With PBE, we obtain for Ge5HfN8 (I-4) a theoretical density of 6.238 g/cm^3, a ⟨dNN⟩ of 1.882 Å, an a-axis lattice constant of 7.044 Å, a c of 7.013 Å and a mean distance d_avg of the 4 nearest atoms from the Hf site of 2.021 Å.